DFT results

Formula  System  Theory  Remark  Result
monoclinic HfO2  S–F defect pair (S(O)–F(i)), charge 0, spin 1/2, on the O site with 3 Hf at a mean 2.08 Å, about C1 symmetry, nucleus: O with 3 Hf at 2.11 to 2.14 Å and 1 S at 2.24 Å, 2.24 Å from the atom with the most spin  r2SCAN on HSE06 geometries  this charge is never the stable one; in a test radical the isotropic part was over 25% off the all-electron value  a_iso(¹⁷O) -98.8 MHz; ¹⁷O anisotropic HFCC A_aniso (A∥ = A_iso + 2A_aniso) -41.9 MHz
alpha-Al2O3  F–Ge defect pair (FO–GeAl), charge +1, spin 1/2, about C1 symmetry, nucleus: O with 3 Al at 1.85 to 1.98 Å and 1 Ge at 2.13 Å, 2.13 Å from the atom with the most spin  PBEsol on HSE06 geometries  this charge is never the stable one  a_iso(¹⁷O) -64.5 MHz; ¹⁷O anisotropic HFCC A_aniso (A∥ = A_iso + 2A_aniso) -14.5 MHz; electric quadrupole interaction constant eQV_zz/h of O-17 2.33 MHz; Voronoi spin population of the atom 0.092 electrons